Simulation summary

vacuum-separated HfO2 (-101) slab containing 8 cation layers and constructed from the monoclinic structure (space group P21/c), HCl coverage of 1 per 35 Å² on each side by r2SCAN+rVV10 (remark: not checked against measurements) -> γ_surf (mean of both faces, relative to the crystal and free HCl at 0 K) 0.72 J/m2, energy measured from the monoclinic (P21/c) bulk and a reservoir of free HCl at 0 K 193.8 meV per cation, reaction energy per HCl taken up by the bare film (negative if exothermic) -2.455 eV
a free-standing (110) film of 8 cation layers cut from polar orthorhombic (Pca21) ZrO2, polar axis c, at -3% biaxial strain, bare by one-shot HSE06 on r2SCAN+rVV10 orbitals and geometries (remark: not checked against measurements; it may have no barrier to the lower form; only metastable) -> γ_surf (mean of both faces, relative to the equally strained crystal) 1.67 J/m2, energy above the unstrained bulk P21/c phase 600.5 meV per cation
a free-standing (110) film of 8 cation layers cut from tetragonal (P42/nmc) Hf0.5Zr0.5O2, indexed on a 3.6 × 3.6 × 5.2 Å cell, Hf and Zr in alternate planes, with 2 H2O taken up on each face per 26 Å² cell by LDA on r2SCAN+rVV10 geometries (remark: the same calculation in r2SCAN+rVV10 missed its lab check; it may have no barrier to the lower form; only metastable) -> γ_surf (mean of both faces, relative to the crystal and free H2O at 0 K) -0.65 J/m2, reaction energy per H2O taken up by the bare film (negative if exothermic) -2.238 eV